Simulation summary

| crystal | symmetry | theory | remark | formation enthalpy [eV/atom] | measured |
|---|---|---|---|---|---|
| ordered Ta$_{0.5}$Nb$_{0.5}$Te$_4$ | P422, No. 89 | PET-OMAD-S (machine-learned potential) | - | -0.30 | - |
| La3NiIn3Ge2 | P-62m | optB88-vdW | doubtful: it includes the strain energy of another functional's geometry | -0.62 | - |
| Sr$_4$Li$_3$AgTe$_4$F$_4$ | I-42m, No. 121 | PBEsol | - | -2.23 | - |
| ordered Hf$_{0.5}$Zr$_{0.5}$IBrCl | C2, No. 5 | LDA | doubtful: it includes the strain energy of another functional's geometry | -1.76 | - |
| antifluorite lithium sulphide | Fm-3m, No. 225 | SevenNet-0 (machine-learned potential) | - | -1.31 | formation enthalpy -441.4 kJ/mol (298.15 K) |
| V3C2 | P4/mbm | HSE06 | - | -0.52 | - |
| Ca2Pt2In3Sn | Cm | mBEEF | doubtful: it includes the strain energy of another functional's geometry | -0.84 | - |
| LaGaSe$_2$ | Pm, No. 6 | r²SCAN | - | -1.60 | - |